Calculations on octafluorocyclobutane adsorbed on bare GaAs(110) (coverage 0.74 per nm², intact) with r²SCAN+rVV10 yield a shortest non-bonded adsorbate F to surface Ga distance of 2.88 Å and a largest C-F bond length change upon adsorption of 0.013 Å.